Simulation summary

formula	space group	case	theory	remark	conduction-band effective mass [m_0]	experiment
Tl₂ZnTiS₄	C2/m	strained +1.5% in shear between [100] and [010]	GGA-PBE	doubtful	0.59	-
MgGeO₂	P4/nmm	-	LDA	-	0.40	-
Zn₂Ge₂AsP₃	C2	P = 1.5 GPa	r²SCAN	doubtful	0.37	-
Li₂TaNbO₆	R3̄	-	GGA-PBE	-	0.63	-
MgZnHf₂O₆	R3	-	GGA-PBE	-	0.43	-
beta-cristobalite silicon dioxide	Fd3̄m	-	GGA-PBEsol	-	0.59	SiO2 (amorphous): electron mass 0.5 m_e (film, tunnelling effective mass, thermally grown thin oxide, Fowler-Nordheim tunnelling)
BaZrO3	I4/mcm	-1% uniaxial strain along [001]	GGA-PBEsol	-	0.49	-
Sn₃GeSi₂N₈	Pm	-	revPBE+D3(BJ)	-	0.24	-
alpha-cristobalite-like carbon dioxide	-	-	LDA	-	0.91	-
KSn₂Cl₅	I4/mcm	P = 4 GPa	GGA-PBEsol	-	0.41	-
Cu₂InAlO₄	P3̄m1	+1.6% biaxial (0001) strain at constant perpendicular cell length	RPBE	-	0.50	-
Sr₂HfTiO₆	Fm3̄m	(001) biaxial strain, ε = +1.6%	GGA-PBEsol	-	0.63	-
BaSnHf₂O₆	Pmm2	-	r²SCAN	-	0.90	-
BaNCTeCl	P21/m	+1.2% biaxial strain in the (100) plane	GGA-PBE	-	1.70	-
Sc3InGa2N6	C2/c	-	r²SCAN	doubtful	0.62	-
GeSi₇	Amm2	(100) biaxial strain, ε = +1%	GGA-PBEsol	-	0.30	-